Simulation summary

Compound, Space group, System, Functional, Remark, Result
Pt₂S₃ (platinum sesquisulfide), #166, (0001) surface plane, RPBE, -, "RPBE ΔE_ads(*O) 1.66 eV; CO adsorption energy using the revised PBE functional of Hammer, Hansen and Nørskov -0.01 eV; RPBE adsorption energy of O relative to that of CO 1.67 eV"
BaPd6Ga4, P-6m2, (20-21) surface, RPBE, -, "RPBE ΔE_ads(*O) -0.04 eV; CO adsorption energy using the revised PBE functional of Hammer, Hansen and Nørskov -1.15 eV; RPBE adsorption energy of O relative to that of CO 1.112 eV"
Y₂Cu₂Pb, #65, -, RPBE, −2.21 eV and −2.06 eV on other faces, RPBE ΔE_ads(*O) -1.94 eV
Pd5AuTe, P4/mmm, (001) surface, RPBE, -, "RPBE ΔE_ads(*O) 1.915 eV; OOH adsorption energy using the revised PBE functional of Hammer, Hansen and Nørskov 4.23 eV; RPBE adsorption energy of O relative to that of OOH -2.31 eV"